Calculated properties

Mg3Pt2Sn2 (P63/mmc)
functional: r2SCAN
width of hyperbolic range: 0.00 eV
mean interband ε2 from 800 to 2500 nm: 34